DFT results

- MgV$_2$Rh$_3$ (P4/mmm): r2SCAN states at the Fermi level per eV per atom of its element (V 3d) 1.08, states at the Fermi level per eV per atom of its element (Rh 4d) 0.40
- Ca3Pt8As (R3m): r2SCAN states at the Fermi level per eV per atom of its element (Ca 3d) 0.12, states at the Fermi level per eV per atom of its element (Pt 5d) 0.41, states at the Fermi level per eV per atom of its element (As 4s) 0.007, states at the Fermi level per eV per atom of its element (As 4p) 0.66
- AgMn$_3$(BO$_3$)$_4$ (R32): r2SCAN+U states at the Fermi level per eV per atom of its element (Ag 4d) 0.11, states at the Fermi level per eV per atom of its element (Mn 3d) 0.29, states at the Fermi level per eV per atom of its element (B 2p) 0.006, states at the Fermi level per eV per atom of its element (O 2p) 0.067
- AgNiTe (F-43m): r2SCAN states at the Fermi level per eV per atom of its element (Ag 4d) 0.11, states at the Fermi level per eV per atom of its element (Ni 3d) 0.89, states at the Fermi level per eV per atom of its element (Te 5s) 0.038, states at the Fermi level per eV per atom of its element (Te 5p) 0.55